First-principles data

At the r2SCAN+U+rVV10 level, trippkeite CuAs2O4 shows a B_0 of 47 GPa. At the r2SCAN+rVV10 level, LaSnTaO6 in P21/c shows a mass per unit volume of 7.47 g/cm3, an energy above the lowest-energy combination of other phases of 51 meV per atom and an E_coh per atom of 6.66 eV/atom. According to r²SCAN, TiW3 in #225 has a formation energy per atom of -0.04 eV/atom. According to r²SCAN, Ga2Ge7 in #164 has a mass per unit volume of 5.39 g/cm3, an energy above the lowest-energy combination of other phases of 19 meV per atom, an E_coh per atom of 3.63 eV/atom and a density of states at the Fermi level of 0.08 per eV per atom. At the r2SCAN+rVV10 level, BiScO2 in P63/mmc shows a total magnetic moment per atom of 0.00 Bohr magnetons per atom. According to r²SCAN, γ-Ge3N4 has an atomic volume of 9.9 Å^3/atom. At the r²SCAN level, ScRu3Au in #7 shows a total magnetic moment per atom of 0.00 Bohr magnetons per atom. At the r²SCAN level, FeGaGe2 in R-3m shows a formation energy per atom of 0.03 eV/atom. At the r²SCAN level, Fe6TeO12 in #148 shows an atomic volume of 11.7 Å^3/atom. At the r2SCAN+rVV10 level, Bi2SnS5 in #55 shows a formation energy per atom of -0.42 eV/atom. At the LDA level, Nb4C3N in #166 shows a shear modulus G of 197 GPa and an E of 494 GPa. At the r²SCAN level, Ti2NbV in #44 shows an atomic volume of 16.9 Å^3/atom. At the PBEsol+DMFT at 600 K with a fixed double counting level, FeNiPd2As2 in #115 shows a magnetic-ion character at the poorer band edge in DMFT, set to 0 if gapless or if a wide band determines the gap of 0.00 %. According to r²SCAN, Ga7B3 in #11 has a formation energy per atom of 0.07 eV/atom. According to r2SCAN+rVV10, Sr2MnAuTe2F3 in R-3m has an atomic volume of 22.1 Å^3/atom. At the r²SCAN level, Sc2Be5C4 in #194 shows a total magnetic moment per atom of 0.00 Bohr magnetons per atom. At the r²SCAN level, TiCrPt6 in #194 shows a B_0 of 247 GPa. According to r2SCAN+U, Hf2MoO6 in P-1 (remark: the magnetic order is undecided) has a total magnetic moment per atom of 0.22 Bohr magnetons per atom. At the r2SCAN+U level, Fe3MoO6 in Ia-3 shows an atomic volume of 11.3 Å^3/atom. At the r2SCAN+rVV10 level, GdSI in #59 shows a shear modulus G of 14 GPa and an E of 34 GPa. According to r²SCAN, HfIrZnAl in #216 has an atomic volume of 15.6 Å^3/atom. According to r²SCAN, GeP2 in Pbam has a calculated direct band gap of 1.31 eV. According to r2SCAN+U, Sr3MnO5 in P21/m has a calculated bandgap of 2.69 eV. At the r²SCAN level, the (1 1 -1) surface of PrH3 in #12 shows a specific surface energy of 0.61 J/m^2.